[HSE06@PBE] indium oxide bromide in Pmmn, no. 59, 2D slab, thickness 1 layer: theoretical Eg = 3.46 eV
[HSE] Ga4TeSeS2, sheet: electron affinity = 3.42 eV